Computed values

Q: What does r2SCAN+rVV10 give for Ru_4 cluster on monolayer MoS₂ (minimum-energy configuration found, non-reacted with the surface) (remark: this method missed its lab check; rests on an intact structure that is metastable against reacting with the surface)?
A: The reaction energy for dissociation into adsorbed fragments of 2 and 2 atoms is 2.82 eV.

Q: What does RPBE give for a 4-atom Co cluster on a θ-TaN(0001) slab whose next N plane is replaced entirely by NH (minimum-energy configuration found, non-reacted with the surface) (remark: the same calculation in r2SCAN+rVV10 missed its lab check; rests on an intact structure that is metastable against reacting with the surface; an idealized termination)?
A: The reaction energy for dissociation into adsorbed fragments of 2 and 2 atoms is 1.67 eV.

Q: What does rev-vdW-DF2 give for Fe_4 cluster on monolayer WSe₂ (minimum-energy configuration found, non-reacted with the surface) (remark: the same calculation in r2SCAN+rVV10 missed its lab check; rests on an intact structure that is metastable against reacting with the surface)?
A: The reaction energy for dissociation into adsorbed fragments of 2 and 2 atoms is 2.94 eV.

Q: What does DFT (PBEsol) give for Ta_4 cluster on monolayer WS₂ (minimum-energy configuration found, non-reacted with the surface) (remark: the same calculation in r2SCAN+rVV10 missed its lab check; a much lower form may have been missed; rests on an intact structure that is metastable against reacting with the surface)?
A: The reaction energy for dissociation into adsorbed fragments of 2 and 2 atoms is 6.57 eV.

Task: estimate the rev-vdW-DF2 result for the AlN(10-10)-supported Ti_4 cluster (bare support) (minimum-energy configuration found, non-reacted with the surface) (remark: the same calculation in r2SCAN+rVV10 missed its lab check; a much lower form may have been missed; the flat form isn't level).
Answer: reaction energy for dissociation into adsorbed fragments of 2 and 2 atoms 2.64 eV

Q: What does r2SCAN+rVV10 give for a cluster of 4 Co atoms on TiN(111) where the next N layer is replaced in full by NH (minimum-energy configuration found, non-reacted with the surface) (remark: this method missed its lab check; rests on an intact structure that is metastable against reacting with the surface; an idealized termination)?
A: The reaction energy for dissociation into adsorbed fragments of 2 and 2 atoms is 0.51 eV.

Q: What does DFT (PBEsol) give for a cluster of 4 Ir atoms on Si(111) with each top Si atom bonded to one CH₃ (minimum-energy configuration found, non-reacted with the surface) (remark: the same calculation in r2SCAN+rVV10 missed its lab check; rests on an intact structure that is metastable against reacting with the surface)?
A: The reaction energy for dissociation into adsorbed fragments of 2 and 2 atoms is 5.52 eV.